1. Cu6Be2Si3 (Ibam, no. 72): r²SCAN spin polarization of the current (negative for minority spin) 0.00 %, lowest Drude plasma frequency in any crystal direction 3.78 eV, largest principal plasma frequency 4.98 eV, resistivity scaling figure of merit ρ0 × λ 16.2 10⁻¹⁶ Ω m², resistivity–mean free path product along the most favorable axis 13.2 10⁻¹⁶ Ω m², ρλ along the worst axis 20.8 10⁻¹⁶ Ω m²
2. CsGa2Al2Sb3Te2 (P-4m2, no. 115): HSE06 calculated E_gap 1.40 eV
3. MgGaTiN3 (Cc): r2SCAN, for one domain at 0 K abs(d33) 12.5 pC/N
4. BiRh2AsTe2 (P21, no. 4): r2SCAN+rVV10 volumetric mass density 9.57 g cm⁻³, E_compound − E_competing phases 50 meV atom⁻¹, cohesive energy of the solid 4.17 eV atom⁻¹
5. TlGeTaO5 (Pna21, no. 33): Slack's formula on r2SCAN's elastic constants Slack-model lattice thermal conductivity κL at 300 K 2.0 W m-1 K-1
6. Ta13Nb2 (P42/mnm, no. 136), (100) surface plane: PBEsol work function Φ 4.02 eV
7. spinel MgCo2O4, temperature: 300, mass of: Co, mass: 27.0: Boltzmann equation in r2SCAN, with Co's mass set to 27 directionally averaged κL at 300 K from the r2SCAN phonon BTE with one element's mass altered 60.66 W m-1 K-1, largest principal value of the r2SCAN BTE lattice thermal conductivity tensor at 300 K with the mass of one element artificially altered 60.66 W m-1 K-1, smallest principal component of the lattice thermal conductivity tensor at 300 K from the Boltzmann transport equation with r²SCAN and a modified mass for one element 60.66 W m-1 K-1, lattice thermal conductivity anisotropy κ_max/κ_min at 300 K with one element's mass changed (BTE, r2SCAN) 1.00, orientationally averaged lattice thermal conductivity κl at 300 K with monoisotopic elements and mass substitution on one species (Peierls–Boltzmann equation, r2SCAN) 61.78 W m-1 K-1, mean phonon Γ/ω at 300 K (r2SCAN BTE, atomic mass of one species altered) 0.40 %
8. TiSiTe (I4/mmm, no. 139), (001) surface plane: r2SCAN+rVV10 work function Φ 4.88 eV
9. ScMoC2 (P63/mmc): isotropic Eliashberg theory in r2SCAN Tc (isotropic Migdal–Eliashberg) 52.7 K
10. CuMnO3 (P-1, no. 2): r2SCAN+U max. atomic moment 2.58 Bohr magnetons, saturation magnetisation μ_0M_s 0.48 T, energy of the lowest non-ferromagnetic order relative to the ferromagnetic state -48 meV per magnetic atom
11. Ba5YO6 (C2/m): r²SCAN ρ(300 K) for 8 nm × 8 nm wire (r2SCAN, SOC-corrected where applicable) 91.1 micro-ohm cm, Drude relaxation time at 300 K (r2SCAN, with any spin-orbit correction) 13.0 fs, r2SCAN Ziman electron-phonon resistivity at 77 K, SOC-corrected where applicable 7.97 micro-ohm cm, ωp (r2SCAN + SOC correction, if any) 2.55 eV, relative temperature coefficient of the electron-phonon resistivity, d(ln ρ)/dT, at 300 K 0.382 % per K, ratio of worst-direction to best-direction resistivity in r2SCAN, after any SOC correction 2.14
12. VWC (P21212, no. 18): r²SCAN shear modulus of elasticity 163 GPa, elastic modulus (E) 415 GPa
13. HfTiTa2Al3 (P-6m2, no. 187): r²SCAN K0 150 GPa
14. half-Heusler LiCaP: r²SCAN total magnetic moment per atom 0.00 Bohr magnetons per atom
15. LiNiAsO4 (P2/c, no. 13), (10-2) surface plane: r2SCAN+U specific surface energy 0.59 J m-2
16. CsFe4Te4 (Imm2): r2SCAN+DMFT at 600 K with a fixed double counting, paramagnetic, with an assumed rate for phonons DMFT resistivity at 600 K 1031 micro-ohm cm, paramagnetic-state thermoelectric power at 600 K from dynamical mean-field theory -7 μV K⁻¹
17. Sr5Bi3O12 (P-1, no. 2): r²SCAN K0 112 GPa
18. LiLuF4 (I41/amd): r²SCAN calculated E_gap 7.66 eV [experiment: LiLuF4 (scheelite, I41/a): band gap = 10.4 eV (single crystal)]
19. Th3PoO8 (R-3m, no. 166), (10-17) surface plane: r²SCAN specific surface energy 1.05 J m-2
20. Ni2RuAl3 (P-3m1, no. 164): r²SCAN total magnetic moment per atom 0.00 Bohr magnetons per atom
21. Sb4O4BrF3 (P-1, no. 2): r2SCAN+rVV10 K0 25 GPa
22. PtSn3Se4S4 (P-3m1, no. 164), temperature: 300: r2SCAN+rVV10 κL (avg., isotopically pure, 300 K, r2SCAN-BTE) 13.03 W m-1 K-1, r2SCAN BTE 4ph share of heat-carrying phonon scattering at T = 300 K 4.1 %, κ-weighted median phonon MFP (r2SCAN, BTE, 300 K) 70.7 nm
23. CaGa2Al2Ti5N10 (P3m1, no. 156), spin-orbit: if heavy: anisotropic Eliashberg theory in r2SCAN Tc (anisotropic Eliashberg, r2SCAN, any SOC correction included) 18.9 K
24. Li2Ir (P6/mmm, no. 191): r2SCAN+rVV10 E_f -0.16 eV atom⁻¹
25. PdSnS4 (R-3m, no. 166): TASK calculated offset of the lowest direct gap above the band gap from the TASK meta-GGA 0.20 eV
26. In3Se4 (C2/m, no. 12): r2SCAN+rVV10, from the Fermi surface ⟨ħω_p⟩ 3.58 eV
27. GeO2 (C2/m, no. 12): HSE06 calculated E_gap 4.12 eV [experiment: GeO2 (rutile, P42/mnm): optical gap = 5.35 eV (direct-allowed transition)]
28. RbZn2N2O2F7 (C2/m, no. 12): BSE on r2SCAN N K-edge linear dichroism 25.72 Mb, redshift of the first nitrogen K-edge peak from the conduction band onset by the Bethe-Salpeter equation 6.6 eV
29. LaTbSbS (R3m, no. 160): rev-vdW-DF2 (remark: 4f moments left out) total magnetic moment per atom 0.00 Bohr magnetons per atom
30. ordered Hg0.5Zn0.5Te (I-42d, no. 122): HSE06 calculated Eg (direct) 1.05 eV
31. MoPd3Pt3 (P63/m, no. 176): r²SCAN volumetric mass density 15.77 g cm⁻³, E_compound − E_competing phases -9 meV atom⁻¹, cohesive energy of the solid 5.20 eV atom⁻¹, density of states at the Fermi level 0.65 per eV per atom
32. Pb2Sn2Sb2Te (R-3m, no. 166): r2SCAN, from the optical spectrum Drude plasma frequency 2.17 eV